First-principles data

Task: estimate the PBE result for HfVO4 in Cmmm (+1.6% uniaxial strain along [100]).
Answer: net spin moment 0.17 μB per atom

Q: What does rev-vdW-DF2 give for ZrSn4S8Se2 in P3m1?
A: The formation energy is -0.71 eV atom⁻¹.

Q: What does PBE give for Ba3TiO5 in I4/mcm (+1% biaxial strain in the (110) plane, other dimensions held)?
A: The average distance from each atom to its closest neighbor is 2.254 Å, the shortest O nearest-neighbour distance is 1.830 Å and the largest O–ligand distance in the first coordination shell is 3.025 Å.

Task: estimate the r2SCAN+rVV10 result for ZnGeN2 in P-6m2.
Answer: electronic density of states near the Fermi level (within about 0.2 eV) 0.351 states/eV per atom and average vF 3.317 10⁵ m/s